Calculated properties

## NiPd₃Cu₈Si₄ (Immm)
PBEsol results
density of electronic states g(E) within roughly 0.4 eV on either side of the Fermi level: 0.323 states/eV per atom

## ZrRhAs (P31m), neutral Rh vacancy, 27-atom cell
HSE06 results
density of electronic states g(E) within roughly 0.4 eV on either side of the Fermi level: 0.313 states/eV per atom

## La₄Ir₃Cu (Pmm2), neutral La-on-Ir antisite defect (LaIr) (site 1 of 3), supercell size: 32 atoms
PBEsol results
density of electronic states g(E) within roughly 0.4 eV on either side of the Fermi level: 0.687 states/eV per atom

## La₃GeSe₂ (Immm), neutral La self-interstitial (Laᵢ), supercell size: 30 atoms
PBEsol results
density of electronic states g(E) within roughly 0.4 eV on either side of the Fermi level: 0.484 states/eV per atom

## 1T-tantalum disulfide, Na replacing Ta (NaTa), 25% Na-doped
rVV10 results
density of electronic states g(E) within roughly 0.4 eV on either side of the Fermi level: 0.285 states/eV per atom

## Y₂CoNiB₂N₂ (P4̄m2), neutral vacancy on the Ni sublattice (VNi), supercell size: 32 atoms
HSE06 results
density of electronic states g(E) within roughly 0.4 eV on either side of the Fermi level: 0.231 states/eV per atom

## RhCoP (P4/nmm)
PBEsol results
density of electronic states g(E) within roughly 0.4 eV on either side of the Fermi level: 0.841 states/eV per atom

## Cu5Si2S7 (P1), Ag substituting for Cu (site 3 of 3), 1 in 10
vdW-DF2 results
density of electronic states g(E) within roughly 0.4 eV on either side of the Fermi level: 0.431 states/eV per atom

## EuRh3B (R-3m), Sr substituting for Eu, 1 in 7
PBEsol results
density of electronic states g(E) within roughly 0.4 eV on either side of the Fermi level: 1.857 states/eV per atom
degree of spin polarisation around EF: 66.09 %
net μ_spin per cell: 36 μB
highest spin magnetic moment among all atomic sites: 6.401 μB

## SrCu3 (C2/m), Ca substituting for Sr (20-fold site), 1 in 9
PBEsol results
density of electronic states g(E) within roughly 0.4 eV on either side of the Fermi level: 0.445 states/eV per atom

## Ba2TiFeO6 (Fm-3m), Zr substituting for Ti, 1 in 4
PBEsol results
density of electronic states g(E) within roughly 0.4 eV on either side of the Fermi level: 0.346 states/eV per atom
degree of spin polarisation around EF: -74.79 %
net μ_spin per cell: 8.257 μB
highest spin magnetic moment among all atomic sites: 1.647 μB

## NiZnAs (P4/nmm), neutral Zn-on-Ni antisite, 24-atom cell
r2SCAN+rVV10 results
density of electronic states g(E) within roughly 0.4 eV on either side of the Fermi level: 0.345 states/eV per atom

## titanium trialuminide (I4/mmm), Pt replacing Al (PtAl) (site 4 of 5), 4.17% Pt-doped
PBEsol results
density of electronic states g(E) within roughly 0.4 eV on either side of the Fermi level: 0.468 states/eV per atom

## Zr4Cd2O (P-1)
r2SCAN+D3(BJ)-ATM results
density of electronic states g(E) within roughly 0.4 eV on either side of the Fermi level: 0.755 states/eV per atom

## ScCoSn₄ (Fmmm), neutral H interstitial (Hᵢ), supercell size: 24 atoms
r2SCAN results
density of electronic states g(E) within roughly 0.4 eV on either side of the Fermi level: 0.462 states/eV per atom

## Mg₂Pt₄AlSi₃ (P4̄m2), neutral vacancy on the Pt sublattice (VPt) (site 1 of 3), supercell size: 40 atoms
PBEsol results
density of electronic states g(E) within roughly 0.4 eV on either side of the Fermi level: 0.418 states/eV per atom

## ZrWTa2C4 (P-1)
HSEsol results
density of electronic states g(E) within roughly 0.4 eV on either side of the Fermi level: 0.296 states/eV per atom

## CrRu₂Zn (P4/mmm), neutral vacancy on the Zn sublattice (VZn), supercell size: 32 atoms
r2SCAN results
density of electronic states g(E) within roughly 0.4 eV on either side of the Fermi level: 0.846 states/eV per atom
degree of spin polarisation around EF: 42.78 %
net μ_spin per cell: 6.041 μB
highest spin magnetic moment among all atomic sites: 2.093 μB

## Si2CGe (Cm), neutral Ge-on-Si antisite (site 8 of 8), 48-atom cell
GFN1-xTB (tight binding) results
density of electronic states g(E) within roughly 0.4 eV on either side of the Fermi level: 0.121 states/eV per atom

## IrRhCoAl₃ (Pmm2)
r2SCAN results
density of electronic states g(E) within roughly 0.4 eV on either side of the Fermi level: 0.266 states/eV per atom
degree of spin polarisation around EF: 40.38 %
highest spin magnetic moment among all atomic sites: 0.852 μB

## HfTa₂Nb₅N₈ (P1), neutral Nb-on-Ta antisite defect (NbTa) (site 1 of 2), supercell size: 32 atoms
WC results
density of electronic states g(E) within roughly 0.4 eV on either side of the Fermi level: 0.261 states/eV per atom

## NiAs-type PtSn, Lu replacing Pt (LuPt), site fraction 1/16
SCAN+rVV10 results
density of electronic states g(E) within roughly 0.4 eV on either side of the Fermi level: 0.399 states/eV per atom

## Ca₂CuGe₂ (C2/m), Hf replacing Ca (HfCa) (11-fold site), site fraction 1/12
rev-vdW-DF2 results
density of electronic states g(E) within roughly 0.4 eV on either side of the Fermi level: 0.304 states/eV per atom

## plutonium dodecaboride (Fm3̄m)
OFR2 results
density of electronic states g(E) within roughly 0.4 eV on either side of the Fermi level: 0.191 states/eV per atom
degree of spin polarisation around EF: -1.73 %
highest spin magnetic moment among all atomic sites: 4.216 μB

## HfCoNiSi₃ (R3m), Au replacing Ni (AuNi), site fraction 1/4
r2SCAN results
density of electronic states g(E) within roughly 0.4 eV on either side of the Fermi level: 0.352 states/eV per atom

## Ca₃Cd₄ (Immm)
HSE06 results
density of electronic states g(E) within roughly 0.4 eV on either side of the Fermi level: 0.568 states/eV per atom
Hill-averaged shear modulus GH: 18.26 GPa
Hill-averaged Young's modulus: 45.89 GPa
highest zone-center phonon frequency of the computed cell: 168.2 cm^-1
Poisson's ratio (Voigt–Reuss–Hill average): 0.257
aggregate compressional wave velocity VP: 3.462 km/s

## HfZrCS (P3̄m1)
r2SCAN+SOC results
density of electronic states g(E) within roughly 0.4 eV on either side of the Fermi level: 0.210 states/eV per atom

## CoVS₃ (P2₁/m), neutral vanadium-on-Co antisite defect, supercell size: 30 atoms
rVV10 results
density of electronic states g(E) within roughly 0.4 eV on either side of the Fermi level: 0.649 states/eV per atom
degree of spin polarisation around EF: 6.81 %
net μ_spin per cell: 0.718 μB
highest spin magnetic moment among all atomic sites: 0.865 μB

## Ti₃Mn₈Ga (P3m1), Sc replacing Ti (ScTi) (next to 1 Ga, 12 Mn and 3 Ti), site fraction 1/9
LDA results
density of electronic states g(E) within roughly 0.4 eV on either side of the Fermi level: 1.149 states/eV per atom

## HfZr₃ (Pmm2), neutral vacancy on the Zr sublattice (VZr) (site 3 of 3), supercell size: 32 atoms
r2SCAN+SOC results
density of electronic states g(E) within roughly 0.4 eV on either side of the Fermi level: 0.950 states/eV per atom

## LaPt₂Zn₃ (P6/mmm), Ni replacing Zn (NiZn), site fraction 1/18
HISS results
density of electronic states g(E) within roughly 0.4 eV on either side of the Fermi level: 0.334 states/eV per atom

## Sc₄BiAsSe₂ (P2/m), neutral vacancy on the Se sublattice (VSe) (site 2 of 2), supercell size: 32 atoms
HISS results
density of electronic states g(E) within roughly 0.4 eV on either side of the Fermi level: 0.373 states/eV per atom